V<sub>2</sub>MoMn [P4/mmm] by HSE06 -> density of states within about 0.4 eV of the Fermi energy 0.513 states/eV per atom, highest phonon frequency at q = 0 for the cell used in the calculation 363.6 cm^-1